| formula | space group | case | functional | remark | result |
|---|---|---|---|---|---|
| Fe$_4$La$_2$AsPN$_2$ | Amm2 | - | hybrid DFT (HSE06) | - | density of states within about 0.4 eV of the Fermi level 0.177 states/eV per atom; spin polarisation near the Fermi level -68.21 %; largest spin moment on one atom 3.250 μB |
| La2Y3ScTe6 | P-1 | neutral La-on-Y antisite (site 1 of 2), 36-atom cell | DFT (PBEsol) | - | density of states within about 0.4 eV of the Fermi level 0.670 states/eV per atom |
| Al$_2$InY | P4/mmm | - | DFT (PBEsol) | - | density of states within about 0.4 eV of the Fermi level 0.361 states/eV per atom |
| PtZrSe$_2$Te$_2$ | P3m1 | - | N12 | - | density of states within about 0.4 eV of the Fermi level 0.348 states/eV per atom |
| Ta$_5$HfC$_6$ | P4/mmm | Si incorporated on the C sublattice (site 3 of 4), 1 in 24 | r2SCAN+SOC | - | density of states within about 0.4 eV of the Fermi level 0.291 states/eV per atom |
| Ag$_6$YMg$_5$ | P2/m | In incorporated on the Mg sublattice (site 1 of 3), 20% In | hybrid DFT (HSE06) | - | density of states within about 0.4 eV of the Fermi level 0.228 states/eV per atom |
| TiLaGe$_3$ | P6$_3$/mmc | Gd incorporated on the La sublattice, 1 in 6 | hybrid DFT (HSE06) | - | density of states within about 0.4 eV of the Fermi level 0.223 states/eV per atom; spin polarisation near the Fermi level -0.16 %; net spin moment of the cell 7.019 μB; largest spin moment on one atom 7.111 μB |
| Mg3Ag12Al | P4/mmm | neutral Mg vacancy (site 2 of 2), 32-atom cell | DFT (r2SCAN) | - | density of states within about 0.4 eV of the Fermi level 0.280 states/eV per atom |
| PdNF | P$\bar{1}$ | S incorporated on the F sublattice, 1 in 12 | optPBE-vdW | - | density of states within about 0.4 eV of the Fermi level 0.286 states/eV per atom |
| PtAgCu3 | I4mm | neutral H interstitial, 25-atom cell | DFT (r2SCAN) | doubtful | density of states within about 0.4 eV of the Fermi level 0.340 states/eV per atom |
| SnPt$_6$Ti | P4/mmm | neutral Ti-on-Sn antisite, 32-atom cell | DFT (r2SCAN) | - | density of states within about 0.4 eV of the Fermi level 0.445 states/eV per atom |
| Au$_4$Pd$_2$Ba | I4/mmm | neutral vacancy on the Au sublattice, 28-atom cell | OFR2 | - | density of states within about 0.4 eV of the Fermi level 0.426 states/eV per atom |
| Sn$_2$Si$_6$C$_2$Ge$_5$P | Cm | far pair | r2SCAN+rVV10 | - | density of states within about 0.4 eV of the Fermi level 0.153 states/eV per atom |
| Y$_6$Si$_2$SbTe$_3$ | P$\bar{1}$ | neutral vacancy on the Si sublattice, 36-atom cell | BEEF-vdW | - | density of states within about 0.4 eV of the Fermi level 0.342 states/eV per atom |
| Sc$_2$Y$_2$CSb$_2$ | I4/mmm | neutral vacancy on the C sublattice, 35-atom cell | DFT (r2SCAN) | - | density of states within about 0.4 eV of the Fermi level 0.790 states/eV per atom |
| TaCaSr$_2$O$_6$ | P2$_1$/c | - | DFT (r2SCAN) | - | density of states within about 0.4 eV of the Fermi level 0.985 states/eV per atom |